Computed values

We ran DFT-r2SCAN on AgCu4NiAl2 in Pm and found that its density is 7.791 g/cm³, its mean distance to the nearest neighbour is 2.541 Å, its lattice constant a is 5.190 Å, its lattice constant b is 4.234 Å, its lattice constant c is 5.254 Å and its β of the conventional cell is 118.8 °. When Co2Ag3Al2 in C2/m (-1.6% (001) biaxial strain) is calculated with DFT-PBEsol, the density of states within about 0.2 eV of the Fermi level is 0.657 states/eV per atom, the energy relative to the unstrained cell is 2.577 meV/atom and the mean in-plane stress, positive in tension is -1.874 GPa.